InGaZnO₄ (amorphous, quench rate = 270 K/ps), In atom (bonded to 5 O; 2.74 Å from the defect) at an O vacancy (charge +2; the missing O was bonded to 3 In; nearest metals In at 2.3 Å, In at 2.5 Å, In at 2.7 Å, In at 3.2 Å and Ga at 3.5 Å) | HSE06 on r2SCAN geometries (remark: such values missed their lab check, which had only other elements; a learned potential made the glass) | quadrupole coupling C_Q of ¹¹⁵In -172 MHz
amorphous In-Ga-Zn oxide (In:Ga:Zn = 4:2:3), In atom (bonded to 6 O; 3.69 Å from the defect) at an O vacancy holding one H (charge -1; as H on metal; the missing O was bonded to 1 In, 1 Ga and 2 Zn; nearest metals Zn at 1.6 Å, In at 2.0 Å, In at 2.2 Å, Zn at 2.3 Å and Ga at 3.0 Å) | LAK on r2SCAN geometries (remark: such values missed their lab check, which had only other elements; a learned potential made the glass; it may ionize in a larger cell; metals trap two of the electrons, and in HSE06 such forms are almost never as stable as charge +1; the sign means little, as η is near 1) | quadrupole coupling C_Q of ¹¹⁵In 102 MHz